* AcCrO4Br (C2/m): r2SCAN meta-GGA electron effective mass along c 6.9 m0, effective mass of electrons normal to the (100) plane 16 m0, electron effective mass me* along the b direction 28 m0
* monoclinic Ba2Co5Cu3O24Sr6 (P2): r²SCAN+U electron occupation of the 5p subshell per barium atom 5.9, DOS-weighted average of E − EF over occupied Ba 5p states -9.83 eV, electron occupation of the 3d subshell per copper atom 8.9, DOS-weighted average of E − EF over occupied Cu 3d states -3.32 eV, electron occupation of the 3d subshell per cobalt atom 6.8, DOS-weighted average of E − EF over occupied Co 3d states -4.95 eV
* Pd6SnBi (P4/mmm): r2SCAN meta-GGA electron occupation of the 6s subshell per bismuth atom 1.7, DOS-weighted average of E − EF over occupied Bi 6s states -11.52 eV, electron occupation of the 6p subshell per bismuth atom 2.9, DOS-weighted average of E − EF over occupied Bi 6p states -4.76 eV
* cubic Co4PtTi (F-43m): r2SCAN meta-GGA L* value 81, CIELAB a* 0.00, yellowness (b*) 4, CIE 1976 a,b chroma 4
* La2Mg6Ga3 (P-62m): r2SCAN meta-GGA unscreened plasma frequency 2.95 eV, rms electron group velocity at EF 3.95 ×10⁵ m/s, λ × ρ0 23.7 ×10⁻¹⁶ Ω m², ħω_p,min 2.64 eV, max. plasma freq. 3.48 eV, electrical resistivity times electron mean free path (ρ·λ) for transport along the best axis 16.3 ×10⁻¹⁶ Ω m²
* NaPbLaCl6 (P-31c): r²SCAN+rVV10 principal component of the electric field gradient at the sodium site 0.026 ×10²¹ V/m², asymmetry parameter of the electric field gradient at Na 0.00, Na NQCC (absolute value) 0.064 MHz, Na NQR frequency ν_NQR (highest line) 0.032 MHz, principal component of the electric field gradient at the lead site 2.75 ×10²¹ V/m², asymmetry parameter of the electric field gradient at Pb 0.00
* tetragonal GaInLa6 (P4/mmm): r2SCAN meta-GGA slope of ln(magnetic moment) vs. ln(volume) 7.99, inverse volume compressibility 38.8 GPa
* LiCaPuO5 (C2/c): r²SCAN shifted to the HSE06 gap direct absorption edge (α = 1 μm⁻¹) 3.30 eV, calculated energy difference ΔE (absorption onset minus band gap) 0.21 eV, direct absorption edge (α = 10 μm⁻¹) 3.52 eV, direct contribution to the absorption coefficient at 589 nm 0.00 per μm, η_max of an ideal 0.5 μm thick solar cell (direct transitions only) 2.2 %
* hexagonal CMn2Zn (P63/mmc): r2SCAN meta-GGA slope of ln(magnetic moment) vs. ln(volume) 0.65, inverse volume compressibility 141 GPa
* GaAtCl (C2/m): r²SCAN+rVV10 electron DOS mass mde 0.72 m0, 300 K effective density of conduction-band states NC 1.5e+19 cm^-3, energy of the next conduction band above the lowest one 1.06 eV, hole effective mass 0.92 m0, DOS effective mass m*_DOS (holes) 1.2 m0, hole effective density of states (Nv) at room temperature 3.4e+19 cm^-3
* trigonal AlF6In (P-31c): r2SCAN meta-GGA electron occupation of the 2p subshell per fluorine atom 5.7, occupied F 2p band center relative to the valence band maximum -1.47 eV
* Zr5FeSn3 (P63/mcm): r2SCAN meta-GGA DOS(EF) (with SOC) 0.60 per eV per atom